First-principles data

CdZn3S3Se (Pmm2); revPBE0; theoretical band gap 3.33 eV
Ga2IrPtBa (I-4m2); optB88-vdW; formation energy -0.69 eV per atom
ordered Cd0.25Hg0.75Te (I-42m), (100)-plane biaxial strain: -2%; r2SCAN+rVV10; energy relative to the unstrained cell 3.225 meV/atom; mean in-plane stress, positive in tension -0.766 GPa
C7H9NO2S (P1); r2SCAN+D3(BJ) (remark: doubtful); electron effective mass 2.52 electron masses
Ni2Sc3Si4 (C2/m); GGA-PBEsol; volume 15.2 Å³ per atom
BaCu2O4 (I41/a); MACE-MPA-0 (machine-learned potential); bulk modulus 92 GPa
W2SnO8 (P-3m1); rev-vdW-DF2 (remark: doubtful); hole mass (harmonic mean over directions) 3.163 m_e
In4AlP4Sb (R3m), -0.5% uniaxial strain along [0001]; GFN1-xTB (tight binding); energy relative to the unstrained cell 0.165 meV/atom; uniaxial stress, positive in tension -0.411 GPa
C6H10Br2N2Pt (P21/c), at 4 GPa; r2SCAN+D3(BJ) (remark: doubtful: the cell isn't fully relaxed); electron effective mass 7.31 electron masses
ordered Ba3Hf0.5Zr1.5O7 (Amm2); GGA-PBEsol; theoretical band gap 3.20 eV
Ga2In4Se5S (P3m1); BLYP+D3(BJ); electron effective mass 0.12 electron masses
Ti5MoCu2 (I4/mmm); r²SCAN; formation energy -0.05 eV per atom